Simulation summary

orthorhombic Ca3Cu2Ga9 in Immm / r²SCAN / net magnetization 0.00 Bohr magnetons per atom
KNO3 in R-3c / r2SCAN+rVV10 / net magnetization 0.00 Bohr magnetons per atom